With HSEsol, we obtain for TaNbTe8 (P422) (remark: doubtful: it includes the strain energy of another functional's geometry) an energy of mixing ΔE_mix (reference states: NbTe4 and TaTe4, both in space group P4/mcc) of -3.637 meV atom⁻¹.